[r2SCAN ΔSCF on r2SCAN+rVV10 geometries] bare Ru(0001), N atom (bonded to 2 C and Zr, and to Ru of the surface; one of 3 alike) of intact adsorbed ZrCp(NMe2)3, coverage 0.99 per nm² (remark: its lab check passed, but had no case like this): BE(N 1s) relative to the Fermi edge with single-line experimental calibration = 398.87 eV
[HSE06 ΔSCF on r2SCAN+rVV10 geometries] bare, unpassivated amorphous InGaZnO4, N atom (bonded to 2 C and Hf, and to Ga of the surface) of intact adsorbed HfCp(NMe2)3, coverage 0.86 per nm² (remark: its lab check passed, but had no case like this; one small patch, and a learned potential made the glass): N 1s core ionization energy (relative to the vacuum level of the surface with no adsorbate, calibrated using one experimental peak) = 404.24 eV
[HSE06 ΔSCF on r2SCAN+rVV10 geometries] β-Si3N4(0001) (6.0 NH2/nm², 6.0 NH/nm²), surface N atom (bonded to H and Si, and to Si of the adsorbate; donating an H bond to N; level with the adsorbate-free surface's top heavy atom) beside the adsorbed product of the step N-SiHCl2* + NH3 → N-SiHCl(NH2)* + HCl (earlier: SiHCl3 binds at N-H and loses Cl as HCl), coverage 0.67 per nm² (remark: its lab check passed, but had no case like this; the product may have lower forms): N 1s core ionization energy (relative to the vacuum level of the surface with no adsorbate, calibrated using one experimental peak) = 401.57 eV, ΔBE(N 1s) vs. the substrate peak = 1.13 eV
[r2SCAN ΔSCF on r2SCAN+rVV10 geometries] low-cristobalite SiO2 (101) facet terminated by single silanols at 4.9/nm², N atom (in C6H17HfN2Se; bonded to 2 C and Hf; one of 2 alike) of the adsorbed product of the step O-Hf(NEtMe)3* + H2Se → O-Hf(NEtMe)2(SeH)* + HNEtMe (earlier: Hf(NEtMe)4 binds at O-H and loses NEtMe as HNEtMe), coverage 0.61 per nm² (remark: its lab check passed, but had no case like this; the product may have lower forms): N 1s core ionization energy (relative to the vacuum level of the surface with no adsorbate, calibrated using one experimental peak) = 402.76 eV
[PBEsol ΔSCF on r2SCAN+rVV10 geometries] AlN(0001) with 0.75 ML NH2 and 0.25 ML NH3 together capping every top Al atom, surface N atom (bonded to 2 H and Al, and to Mo of the adsorbate; accepting an H bond from N, donating 2 H bonds to N; 0.2 Å above the adsorbate-free surface's top heavy atom) beside intact adsorbed MoO2Cl2, coverage 1.00 per nm² (remark: its lab check passed, but had no case like this; the slab has an unscreened polarization field; the slab's own field lowers the top's lines by roughly 0.55 eV against the substrate's): N 1s core ionization energy (relative to the vacuum level of the surface with no adsorbate, calibrated using one experimental peak) = 401.85 eV, ΔBE(N 1s) vs. the substrate peak = 1.00 eV
[HSE06 ΔSCF on r2SCAN+rVV10 geometries] a-HfO2 functionalized with OH at 6.7 groups/nm², N atom (in C6H18HfN3; bonded to 2 C and Hf; accepting an H bond from O; one of 2 alike) of the adsorbed product of the step O-H* + Hf(NMe2)4 → O-Hf(NMe2)3* + HNMe2, coverage 0.84 per nm² (remark: its lab check passed, but had no case like this; one small patch, and a learned potential made the glass; the product may have lower forms): N 1s core ionization energy (relative to the vacuum level of the surface with no adsorbate, calibrated using one experimental peak) = 402.12 eV
[RPBE ΔSCF on r2SCAN+rVV10 geometries] clean (110) surface of RuAl, N atom (bonded to N, and to Ru of the surface) of intact adsorbed N2O, coverage 1.00 per nm² (remark: its lab check passed, but had no case like this; at best metastable, as a reacted form is lower): BE(N 1s) relative to the Fermi edge with single-line experimental calibration = 397.63 eV
[r2SCAN ΔSCF] a-HfO2/a-SiO2 between TiN(001) electrodes with 1.7 extra O atoms per nm², N atom (bonded to 6 Ti at 1.91 to 2.47 Å; 2.2 Å from the defect's centre; 1.8 Å into the electrode from the electrode's outer plane against the amorphous HfO2) at interstitial O (3.2 Å into the electrode from the electrode's outer plane against the amorphous HfO2) in a stack (remark: atoms' shifts narrowly missed their lab check; one small model of the interface): N 1s XPS peak position in binding energy (E_F = 0, calibrated to one measured peak) = 396.67 eV, E_B(N 1s) − mean E_B(N 1s, defect-free electrode interior) = -0.50 eV
[r2SCAN ΔSCF on r2SCAN+rVV10 geometries] adsorbate-free Rh(111), N atom (bonded to 2 C and Si, and to Rh of the surface; one of 2 alike) of intact adsorbed SiH(NMe2)3, coverage 1.01 per nm² (remark: its lab check passed, but had no case like this; partly dissociated, with a bond stretched by over 18%; at best metastable, as a reacted form is lower): BE(N 1s) relative to the Fermi edge with single-line experimental calibration = 398.18 eV
[HSE06 ΔSCF] HfO2/SiO2:N/Si(001), N atom (bonded to 2 Si at 1.68 to 1.70 Å and 1 Hf at 2.13 Å; 0.5 Å into the amorphous SiO2 from the SiO2/HfO2 interface nearest the channel's lower face) in a stack (remark: atoms' shifts narrowly missed their lab check; one small model of the interface): binding energy of the nitrogen 1s core level with respect to the top of the silicon valence band, calibrated on one measured line = 396.46 eV
[RPBE ΔSCF on r2SCAN+rVV10 geometries] clean C54-TiSi2(001), N atom (in C8H21N2Si; bonded to H, C and Si, and to Ti of the surface; one of 2 alike) of reacted SiH2(NHtBu)2 (split into C8H21N2Si (on Si and Ti) and H (on Si)), coverage 0.64 per nm² (remark: its lab check passed, but had no case like this; the thin slab distorts; the surface is metastable, as it has a lower form; other products may be lower): BE(N 1s) relative to the Fermi edge with single-line experimental calibration = 399.08 eV
[PBEsol ΔSCF on r2SCAN+rVV10 geometries] bare NiSi(010), in the setting Pnma, whose b is the shortest axis, N atom (in C3H10AlN; bonded to 3 C and Al) of reacted AlH3(NMe3) (split into C3H11AlN (on Ni and Si) and H (on Si)), coverage 0.89 per nm² (remark: its lab check passed, but had no case like this; the thin slab distorts; the surface is metastable, as it has a lower form; other products may be lower; the hole is probably overscreened in this small cell): BE(N 1s) relative to the Fermi edge with single-line experimental calibration = 401.48 eV
[PBEsol ΔSCF on HSE06+D3(BJ) geometries] h-BN on monolayer WSe2, mean line of the regular N atoms inside the h-BN in a stack (remark: one small model of the interface): core-level N 1s binding energy (from the valence band maximum of monolayer WSe2, calibrated to one measured line) = 397.77 eV
[HSE06 ΔSCF on r2SCAN+rVV10 geometries] hydroxylated anatase TiO2(001) surface (4.7 terminal OH/nm²), N atom (in C8H25HfN4; bonded to 2 C and Hf, and to Ti of the surface) of reacted Hf(NMe2)4 (turned into C8H25HfN4 (with H from the slab, on O and Ti)), coverage 0.78 per nm² (remark: its lab check passed, but had no case like this; the real surface's full reconstruction is left out; other products may be lower): N 1s core ionization energy (relative to the vacuum level of the surface with no adsorbate, calibrated using one experimental peak) = 403.30 eV
[PBEsol ΔSCF on r2SCAN+rVV10 geometries] Si(111):H with a single H on every topmost Si atom, N atom (in F2N; bonded to 2 F, and to Si of the surface) of reacted NF3 (split into F2N (on Si) and F (on Si)), coverage 0.87 per nm² (remark: other products may be lower; less sure, as electrons probably drifted into a level that the hole pulls down): N 1s core ionization energy (relative to the vacuum level of the surface with no adsorbate, calibrated using one experimental peak) = 406.49 eV
[PBEsol ΔSCF on r2SCAN+rVV10 geometries] (0001)-oriented 4H-SiC with a single OH attached to every outermost silicon atom, N atom (in C6H18HfN3; bonded to 2 C and Hf; accepting an H bond from O; one of 3 alike) of the adsorbed product of the step O-H* + Hf(NMe2)4 → O-Hf(NMe2)3* + HNMe2, coverage 1.02 per nm² (remark: its lab check passed, but had no case like this; an idealized termination; the product may have lower forms): N 1s core ionization energy (relative to the vacuum level of the surface with no adsorbate, calibrated using one experimental peak) = 402.47 eV
[PBEsol ΔSCF on r2SCAN+rVV10 geometries] clean (110) surface of NiAl, N atom (bonded to 2 C and Si) of intact adsorbed SiH3(NiPr2), coverage 1.08 per nm² (remark: its lab check passed, but had no case like this; partly dissociated, with a bond stretched by over 18%): BE(N 1s) relative to the Fermi edge with single-line experimental calibration = 398.21 eV
[HSE06 ΔSCF on r2SCAN+rVV10 geometries] bare α-Al2O3(0001), N atom (bonded to 2 C and Si, and to Al of the surface; one of 2 alike) of intact adsorbed SiMe2(NMe2)2, coverage 0.73 per nm² (remark: its lab check passed, but had no case like this; at best metastable, as a reacted form is lower): N 1s core ionization energy (relative to the vacuum level of the surface with no adsorbate, calibrated using one experimental peak) = 405.36 eV
[PBEsol ΔSCF on r2SCAN+rVV10 geometries] adsorbate-free W(110), N atom (in C8H23HfN4; bonded to 2 C and Hf) of reacted Hf(NMe2)4 (split into C8H23HfN4 (on W) and H (on W)), coverage 0.88 per nm² (remark: its lab check passed, but had no case like this; other products may be lower; the hole is probably overscreened in this small cell; a charge-transfer final state, so the main line may lie higher): BE(N 1s) relative to the Fermi edge with single-line experimental calibration = 398.31 eV
[PBEsol ΔSCF on r2SCAN+rVV10 geometries] adsorbate-free Ir(111), N atom (bonded to 2 C, and to Ir of the surface) of intact adsorbed pyridine, coverage 0.98 per nm² (remark: its lab check passed, but had no case like this): BE(N 1s) relative to the Fermi edge with single-line experimental calibration = 397.91 eV
[PBEsol ΔSCF on r2SCAN+rVV10 geometries] (111) surface of TiN with a full NH overlayer where the next nitrogen layer would lie, surface N atom (bonded to 3 Ti, and to Mo of the adsorbate; 0.1 Å above the adsorbate-free surface's top heavy atom) beside the adsorbed product of the step N-H* + MoO2Cl2 → N-MoO2Cl* + HCl, coverage 1.08 per nm² (remark: its lab check passed, but had no case like this; an idealized termination; the product may have lower forms): BE(N 1s) relative to the Fermi edge with single-line experimental calibration = 396.97 eV, ΔBE(N 1s) vs. the substrate peak = -0.47 eV